Simulation summary

| formula | case | functional | remark | surface excess energy per unit area relative to the parent crystal and gaseous H2O at 0 K, averaged over both sides [J/m²] | energy with respect to the bulk monoclinic (P21/c) phase and isolated H2O at 0 K [meV per cation] |
|---|---|---|---|---|---|
| free-standing slab model of the (101) surface of polar orthorhombic Pmn2_1 HfO2 containing 6 cation layers | indexed on a 3.4 × 5.1 × 3.8 Å cell, with 1 H2O taken up on each face per 26 Å² cell, faces named by its polarization as cut | LDA on r²SCAN+rVV10 geometries | not checked against measurements; the film left that phase as it relaxed, and what it became depends on the search | 0.338 | 192.7 |